formula  space group  system  functional  remark  result
diamond cubic Si  Fd-3m  Li in an interstitial position complexed with a substitutional Pt atom (Li_i–Pt_Si), charge 0, spin 1/2, about C1 symmetry, nucleus: Si with 1 Pt at 2.35 Å, 3 Si at 2.35 to 2.39 Å and 1 Li at 2.66 Å, 2.35 Å from the atom with the most spin  HSE  the ground state is unsure; the isotropic part lacks core polarization  isotropic part of the ²⁹Si hyperfine tensor -70.4 MHz; A_dip(²⁹Si) (A∥ = A_iso + 2A_dip) -14.8 MHz
wurtzite GaN  -  Cd replacing Ga complexed with Cd replacing Ga (Cd_Ga–Cd_Ga), charge -1, spin 1/2, about Cs symmetry, nucleus: Ga with 4 N at 1.92 to 1.96 Å, 4.59 Å from the atom with the most spin, mean of 2 alike  HSE  -  ⁶⁹Ga quadrupolar coupling constant CQ -8.49 MHz; quadrupolar asymmetry parameter ηQ 0.30; N↑ − N↓ in the atom's Voronoi cell 0.000 electrons; local s-channel spin population (PAW-sphere projection) -0.001 electrons; d-orbital spin population in the atom's PAW sphere 0.002 electrons
interstitial H near the interface of amorphous SiO2 on β-Ga2O3(-201)  -  5.9 Å into the amorphous SiO2 from interface 2, bonded to 1 O at charge +1, bonded to 1 Si at charge -1, Fermi level at the VBM of β-Ga2O3, against H2 molecules  HSE  one site in one model; its depth differs with its charge; not checked against measurements  formation energy of the defect with charge q = +1 -2.80 eV
rutile SnO2  P42/mnm  Au on Sn's site, net spin 0 μB at charge +1 and 1 μB at charge 0  HSE  -  generalized coordinate change ΔQ, charge states +1/0 1.76 amu^½ Å; peak atomic displacement for the +1/0 charge-state pair 0.20 Å
rearranged form of amorphous Al2O3 with F  -  recoil ejection of AlF from the surface, kick along the outward normal to the group AlF as a whole, which has 3 Al-O bonds to the surface and whose Al lies 1.40 Å below the highest atom, 1.11 nm² cell at 0 K  r²SCAN molecular dynamics  not checked against measurements; a learned potential made the glass  kinetic energy left in the outward centre-of-mass motion of AlF once free of the surface, estimated for a recoil of 18.28 eV 2.05 eV; kinetic energy left in the outward centre-of-mass motion of AlF once free of the surface, estimated for a recoil of 19.33 eV 3.65 eV
free-standing α-PbO2-type (Pbcn) GeO2(110) slab with 4 cation layers  -  indexed on a 4.3 × 5.3 × 4.8 Å cell, with 2 HF taken up on each face per 33 Å² cell  LDA on r²SCAN+rVV10 geometries  not checked against measurements; sensitive to the arrangement of H  size of the vacuum-level shift from one face to the other 0.00 eV
AlH(CH3)2 adsorbed on (111)-oriented, Al/Sc-terminated Al3Sc after prior adsorption of 5.2 I atoms per nm²  -  1.16 nm² cell  r²SCAN+rVV10//rev-vdW-DF2  the same calculation in rev-vdW-DF2 missed its lab check on clean surfaces; an adsorbed state may be short-lived; it binds differently on the clean surface  ΔE_ads relative to the clean surface (positive = weaker adsorption) 0.52 eV
amorphous-phase LaAlO3  -  one H2 molecule  r²SCAN+rVV10  not checked against measurements; a learned potential made the glass; for the intact gas, which may also react with the glass; in some cells the gas reacts beyond the saddle, or a lower site may be missing, or a lower path may be missing, or a structure isn't fully relaxed  median diffusion barrier over 5 cells (highest point on the lowest-barrier path through the glass, relative to the lowest-energy site) 1.24 eV; ZPVE-corrected diffusion energy barrier (top of the easiest percolation path through the glass, lowest-energy site taken as zero, median over 5 cells) 1.28 eV
single-silanol-terminated (101) surface of α-cristobalite SiO2 with a hydroxyl density of 4.9 nm⁻²  -  etch step (*CH2)SiF(CH3)2 + HCl(g) → *CH3 + SiClF(CH3)2(g) (HCl breaking the last Si-C back bond), 1.63 nm² cell  HSE06-D3(BJ)//r²SCAN+rVV10 with a CCSD(T) cluster correction  not checked against measurements  E_ads = E(surface + reactant) − E(surface) − E(reactant) -0.39 eV; overall reaction energy (isolated reactants to isolated products) -0.57 eV; energy change on forming the adsorbed products from the separated reactants -1.02 eV; desorption energy E_des of the volatile product 0.45 eV
Al at the Σ9 (114)[1-10] symmetric tilt grain boundary in fcc Rh  -  substituting for Rh, 0.82 solute atoms per nm²  LAK + Landauer transport  the same calculation in r2SCAN missed its lab check on pure metals' clean boundaries; may not be converged  excess specific resistance relative to the clean boundary 0.008 fΩ m²; resistance–area product (RA) 0.407 fΩ m²; electron reflection coefficient R (mean) 49.3 %; conductance per area from the Landauer formula 1.212 ×10¹⁵ S/m²
TaAs  I41md  suspended (001)-oriented film, 1.17 nm in thickness,, 8 atomic layers, unlike faces with the top one Ta-terminated, with 8.4 F atoms/nm² adsorbed in an ordered layer on the top face, 300 K, current along the more conductive in-plane <100> axis  RPBE on rescaled r²SCAN geometries  not checked against measurements; for the clean film: a lower magnetic state may have been missed  ballistic conductance normalized to the clean-film value in the same crystallographic direction 1.15
the reaction CH2* → CH* + H* on Al/Rh-terminated RhAl(110) precovered with 5.9 Al(CH3) per nm²  -  1.01 nm² cell  rev-vdW-DF2  this method missed its lab check on clean surfaces' barriers; an adsorbed state may be short-lived; the surface itself rearranges; only an estimate, as no saddle converged  reverse activation barrier from the separately adsorbed products 0.91 eV